Computed values

ωB97M-V/SMD//B3LYP-D4 run on formation of Ga(OH)₃(H₂O) and SbH₃ from H₂O and Ga(OH)₂(SbH₂)(H₂O) in aqueous solution, undissociated species, c = 1 mol/L, pure H2O as implicit solvent only (remark: checked against only a few measurements) finished: Gibbs energy of reaction at 25 °C = -0.1 kJ/mol, electronic energy of reaction = 21.6 kJ/mol
ωB97M-V/SMD//B3LYP-D4 run on formation of H₂ and SiHCl(SiH₃)₂ from HCl and SiH₂(SiH₃)₂ in aqueous solution, undissociated species, c = 1 mol/L, pure H2O as implicit solvent only (remark: checked against only a few measurements) finished: Gibbs energy of reaction at 25 °C = -57.9 kJ/mol, electronic energy of reaction = -59.4 kJ/mol
ωB97M-V/C-PCM//B3LYP-D4 run on formation of Si(OH)(CH₃)₃ and SiH₃(OH) from Si(CH₃)₃(OSiH₃) and H₂O in aqueous solution, undissociated species, c = 1 mol/L, pure H2O as implicit solvent only (remark: checked against only a few measurements) finished: Gibbs energy of reaction at 25 °C = 8.1 kJ/mol
ωB97M-V/SMD//B3LYP-D4 run on formation of PH₃ and GaCl₃(H₂O) from HCl and GaCl₂(PH₂)(H₂O) in aqueous solution, undissociated species, c = 1 mol/L, pure H2O as implicit solvent only (remark: checked against only a few measurements) finished: Gibbs energy of reaction at 25 °C = -69.5 kJ/mol, electronic energy of reaction = -68.1 kJ/mol